Computed values

Fe5Co3Pt2 [P4/mmm], -2% biaxial strain in the (001) plane by LDA -> magnetic moment 1.86 μB per atom